Computed values

PET-OMAD-S (machine-learned potential) run on Cu6SnSi (Pmm2) finished: arithmetic mean of the Voigt and Reuss shear moduli = 46.44 GPa, Hill Young's modulus E_H = 124.5 GPa
PET-OMat-S (machine-learned potential) run on MnPtO3 (R3c) finished: arithmetic mean of the Voigt and Reuss shear moduli = 56.47 GPa, Hill Young's modulus E_H = 151.9 GPa, C11 = 266.2 GPa, C12 = 150.9 GPa, C13 = 136.0 GPa, C33 = 163.2 GPa
PET-OMAD-S (machine-learned potential) run on In₂BSb₃ (I4̄m2, #119) finished: arithmetic mean of the Voigt and Reuss shear moduli = 22.46 GPa, Hill Young's modulus E_H = 59.29 GPa, C11 = 84.11 GPa, C12 = 32.07 GPa, C13 = 43.75 GPa, C33 = 89.08 GPa
DFT (PBEsol) run on PbSnSe2 (R-3m), on the lattice of PbSnS2 finished: arithmetic mean of the Voigt and Reuss shear moduli = 37.29 GPa, Hill Young's modulus E_H = 97.40 GPa, C11 = 133.5 GPa, C12 = 44.08 GPa, C13 = 73.12 GPa, C33 = 105.4 GPa
MACE-MPA-0 (machine-learned potential) run on PdNi₃ (Cmmm, #65) finished: arithmetic mean of the Voigt and Reuss shear moduli = 87.27 GPa, Hill Young's modulus E_H = 228.2 GPa, Poisson's ratio (Voigt–Reuss–Hill average) = 0.307, longitudinal wave velocity of the polycrystalline aggregate = 5.706 km/s, isotropic aggregate V_S = 3.011 km/s, Debye temperature (elastic) = 435.5 K
PBE+D3(BJ) run on Sb₂SSeTe (R3m, #160) finished: arithmetic mean of the Voigt and Reuss shear moduli = 26.08 GPa, Hill Young's modulus E_H = 64.68 GPa, C11 = 92.08 GPa, C12 = 25.86 GPa, C13 = 26.21 GPa
MACE-MPA-0 (machine-learned potential) run on Zn₅SeTe₄ (R3m, #160) finished: arithmetic mean of the Voigt and Reuss shear moduli = 20.91 GPa, Hill Young's modulus E_H = 54.61 GPa, C11 = 80.60 GPa, C12 = 33.57 GPa, C13 = 26.71 GPa, C33 = 86.07 GPa
PET-OMat-S (machine-learned potential) run on MgSiAs₂ (magnesium silicon arsenide) (Pna2₁, #33) finished: arithmetic mean of the Voigt and Reuss shear moduli = 27.40 GPa, Hill Young's modulus E_H = 70.89 GPa, Poisson's ratio (Voigt–Reuss–Hill average) = 0.294, longitudinal wave velocity of the polycrystalline aggregate = 5.199 km/s, isotropic aggregate V_S = 2.811 km/s, Debye temperature (elastic) = 322.8 K